Crystal & Space group & Theory & Result \\
\hline
Pt2Cm5O12 & C2/m & r2SCAN meta-GGA & average Bader volume per Pt atom 12.2 Å3; mean Bader volume per curium atom 17.1 Å3; average Bader volume per O atom 13.3 Å3 \\
La5InS8 & I-4 & r2SCAN meta-GGA & average Bader charge of La 1.91 e; average Bader charge of In 0.66 e; average Bader charge of S -1.28 e \\
monoclinic La2MgTiO6 & P2_1/c, no. 14 & r2SCAN meta-GGA & average Bader volume per La atom 17.5 Å3; average Bader volume per Mg atom 4.4 Å3; average Bader volume per Ti atom 6.6 Å3; average Bader volume per O atom 12.7 Å3 \\
tetragonal Zr2NiRhCu2In2 & P-4m2, no. 115 & r2SCAN meta-GGA & average Bader volume per Zr atom 13.9 Å3; average Bader volume per Ni atom 16.3 Å3; average Bader volume per Rh atom 20.5 Å3; average Bader volume per Cu atom 14.9 Å3; average Bader volume per In atom 18.0 Å3 \\
CaFe2Al10 & Cmcm & r2SCAN meta-GGA & average Bader charge of Ca 1.29 e; average Bader charge of Fe -3.20 e; average Bader charge of Al 0.51 e \\
RbLiMnCl4 & P21/m & r2SCAN+U+rVV10 & average Bader volume per Rb atom 27.7 Å3; average Bader volume per Li atom 3.4 Å3; average Bader volume per Mn atom 12.5 Å3; average Bader volume per Cl atom 31.4 Å3 \\
tetragonal SrAl2Te4 & P4/nbm, no. 125 & r2SCAN+rVV10 & E(VB) − E(VB−1) 0.00 eV \\
hexagonal Mg3RuRh2Ga3 & P-62m, no. 189 & r2SCAN meta-GGA & ħω_p (intraband, unscreened) 4.60 eV; unscreened plasma energy (minimum over polarisation directions) 3.87 eV; lowest plasmon frequency 16.59 eV; plasmonic quality factor −ε1/ε2 at 633 nm 0.22; solar absorptance αs (opaque) 37 %; fraction of daylight transmitted by a 10-nm-thick film 27 % \\
tetragonal ScZr6In & P4/mmm, no. 123 & r2SCAN meta-GGA & volume-normalised absorption cross-section of a small spherical particle in water over 400–700 nm 16 μm²/μm³; volume-normalised absorption cross-section of a small spherical particle in water over 700–1350 nm 4.0 μm²/μm³ \\
trigonal CaPtF6 & P-31c, no. 163 & r2SCAN meta-GGA & Vzz at the Ca nucleus -1.16 ×10²¹ V/m²; calcium electric field gradient (EFG) asymmetry parameter 0.00; magnitude of the Ca quadrupole coupling constant 1.14 MHz; highest Ca NQR frequency 0.245 MHz; Vzz at the F nucleus 21.5 ×10²¹ V/m²; fluorine electric field gradient (EFG) asymmetry parameter 0.07 \\
tetragonal Ti4Cu3Au & P4mm, no. 99 & r2SCAN meta-GGA & average Bader volume per Ti atom 12.9 Å3; average Bader volume per Cu atom 15.2 Å3; average Bader volume per Au atom 21.6 Å3 \\
La5In4Ge & P4/mmm & r2SCAN meta-GGA & Vzz at the Ge nucleus 10.9 ×10²¹ V/m²; germanium electric field gradient (EFG) asymmetry parameter 0.00; magnitude of the Ge quadrupole coupling constant 51.9 MHz; highest Ge NQR frequency 8.65 MHz \\
wolframite-type FeVO4 & P2/c, no. 13 & r2SCAN+U & average Bader volume per Fe atom 7.6 Å3; average Bader volume per V atom 6.3 Å3; average Bader volume per O atom 11.4 Å3 \\
orthorhombic La2Ir3Sn5 & Cmc2_1, no. 36 & r2SCAN meta-GGA & Drude plasma frequency 2.88 eV; Fermi-surface rms average of vF 3.60 ×10⁵ m/s; ρ0 × λ 23.6 ×10⁻¹⁶ Ω m²; minimum plasma frequency 1.70 eV; ωp,max 4.23 eV; resistivity–mean free path product along the best axis 11.9 ×10⁻¹⁶ Ω m² \\
K2SnBr6 & P4/mnc & r2SCAN+rVV10 & average Bader volume per K atom 22.9 Å3; average Bader volume per Sn atom 14.4 Å3; average Bader volume per Br atom 37.6 Å3 \\
BaCa2MgSi2O8 & P-3 & r2SCAN meta-GGA & per-atom electron population of the occupied Ba(5p) states 5.9; DOS-weighted average of E − E_VBM over occupied Ba 5p states -10.02 eV; per-atom electron population of the occupied Si(3p) states 0.9; DOS-weighted average of E − E_VBM over occupied Si 3p states -3.54 eV; per-atom electron population of the occupied O(2p) states 5.3; DOS-weighted average of E − E_VBM over occupied O 2p states -2.02 eV \\